DFT results

| Formula | Symmetry | System | Theory | Remark | Result |
|---|---|---|---|---|---|
| ordered Ge0.25Si0.75O2 | Immm | neutral vacant Si site (Va_Si) (site 1 of 2), 36-atom cell, chemical potentials of the pure elements | revPBE+D3(BJ) | doubtful: it includes the strain energy of another functional's geometry | E_form 13.5 eV |
| BiNbC2 | R3m | sheet, 1 layer | HSE06@PBE | doubtful | electron affinity χ 4.6 eV |